Calculated properties

Rb₄AuICl₂ (space group P2/m, monoclinic), neutral I-site vacancy, 32-atom host supercell, chemical potentials taken from the elemental phases
functional: HSE06
remark: doubtful: it includes the strain energy of another functional's geometry
energy of formation: 3.62 eV

ordered Ba₀.₅Sr₀.₂₅Ca₀.₂₅ (space group F4̄3m, cubic), neutral Ba-on-Ca antisite defect, 32-atom host supercell, chemical potentials taken from the elemental phases
functional: r²SCAN
energy of formation: 0.10 eV

YInSnBr₆ (space group P312, trigonal), neutral Br-site vacancy, 27-atom host supercell, chemical potentials taken from the elemental phases
functional: r2SCAN+rVV10
energy of formation: 3.32 eV

In2Ga2P3As (space group Fmm2), neutral O interstitial, 32-atom cell, from the pure elements
functional: MACE-MPA-0+D3(BJ) (machine-learned potential)
energy of formation: -1.69 eV

SrRuIrGa₂ (space group I4̄m2, tetragonal), neutral Ru-on-Ir antisite defect, 25-atom host supercell, chemical potentials taken from the elemental phases
functional: HSE06
remark: doubtful: it includes the strain energy of another functional's geometry
energy of formation: 1.28 eV

Sr₃TaTi₂O₉ (space group P3̄m1, trigonal), neutral Ta-on-Sr antisite defect (site 1 of 2), 45-atom host supercell, chemical potentials taken from the elemental phases
functional: HSE06
remark: doubtful: it includes the strain energy of another functional's geometry
energy of formation: 6.25 eV

ordered CdS₀.₂₅Se₀.₇₅ (space group P3m1, trigonal), neutral S-site vacancy (site 2 of 2), 48-atom host supercell, chemical potentials taken from the elemental phases
functional: r²SCAN
energy of formation: 3.18 eV

K₂AuAgO₄ (space group Amm2, orthorhombic), neutral O-site vacancy (site 1 of 2), 32-atom host supercell, chemical potentials taken from the elemental phases
functional: HSE06
energy of formation: 1.59 eV

Pd₃Au₈ (space group C2/m, monoclinic), neutral Pd-site vacancy (next to 11 Au and 1 Pd), supercell of 33 atoms, under gold-rich conditions
functional: r²SCAN
energy of formation: 0.49 eV

Pt11In5 (space group P2/m), neutral Pt vacancy (site 3 of 7), 32-atom cell, Pt-rich
functional: PBEsol
energy of formation: 1.16 eV

SnSi₆ (space group Cm, monoclinic), neutral Si-on-Sn antisite defect (site 1 of 2), supercell of 42 atoms, under tin-rich conditions
functional: BLYP
remark: doubtful: it includes the strain energy of another functional's geometry
energy of formation: -1.50 eV

Pd₃Au₇ (space group C2/m, monoclinic), neutral Pd-site vacancy (next to 12 Au), supercell of 30 atoms, under gold-rich conditions
functional: r²SCAN
energy of formation: 0.51 eV